Simulation summary

| formula | symmetry | system | method | result |
|---|---|---|---|---|
| AlMn2Ru2 | I4/mmm | (0 0 1) slab | r2SCAN | work function 3.81 eV |
| AlN2OP | C2/c | - | r2SCAN | shear modulus 176 GPa; Young's modulus 425 GPa |